Computed values

Within HSE06-D3(BJ)//r2SCAN+rVV10, the etch step (*O)3SiF + HF(g) + H2O(g) → (*O)2SiF2 + *OH + H2O(g) (HF breaking the Si-O back bond, with H2O as the proton's relay; once the site has reacted with 1 HF) on bare α-quartz SiO2(0001), closed by siloxane bridges (1.44 nm² cell) (remark: not checked against measurements) is found to have an energy of co-adsorption of both molecules prior to reaction (exothermic negative) of -0.80 eV, an energy of the separated products relative to the separated reactants of 0.27 eV, a reaction energy E_rxn (separated reactants to separated products, best of the sites sampled) of -0.30 eV and a relative energy of the adsorbed product state (separated reactants = 0) of -0.21 eV.